Simulation summary

MoRu3Al2 (P4/mmm, No. 123), (110) facet, 8.4 Å slab by PET-OMAD-S (machine-learned potential) -> surface energy σ 2.54 J/m^2
HfNiGe2 (P4/nmm), (100) surface, 9.5 Å film by MACE-MPA-0 (machine-learned potential) -> surface energy σ 1.58 J/m^2
Sc2InAlN4 (P4/mmm, No. 123), (110) facet, 8.9 Å slab by GGA-PBEsol -> surface energy σ 0.99 J/m^2
Ca4BiTe2I (I4/mmm, No. 139), (100) facet, 6.3 Å slab by r²SCAN -> surface energy σ 0.32 J/m^2